First-principles data

With rev-vdW-DF2//r2SCAN+rVV10, we obtain for tricarbonyl(trimethylenemethane)ruthenium adsorbed on a full inhibitor layer of acetic acid (bound by AcOH → C2H3O2* + ½ H2; 7.4 per nm²), less one molecule per cell, on clean tungsten (110) surface (surface cell area 1.48 nm²) (remark: not checked against measurements) a molecular E_ads, negative for exothermic adsorption of -0.26 eV.